bare Cu(111), reaction [C4H9S]* + Ta(NtBu)(NMe2)3 → NMe2* + [C4H9S]Ta(NtBu)(NMe2)2* (Ta(NtBu)(NMe2)3 = (tert-butylimido)tris(dimethylamido)tantalum) at a full inhibitor layer of butanethiol (bound by BuSH → C4H9S* + ½ H2; 6.1 per nm²), less one molecule per cell,, 1.48 nm² cell by r2SCAN+rVV10 (remark: a surface atom is drawn up, over an unknown barrier; an inhibitor lifts off the surface, over an unknown barrier; an unconfirmed saddle; includes a rearrangement of the surface) → transition-state Bader charge of the reacting Cu atom 0.43 e, transition-state Bader charge of the reacting S atom -0.52 e, transition-state Bader charge of the reacting Ta atom 2.38 e, transition-state Bader charge of the reacting N atom -1.16 e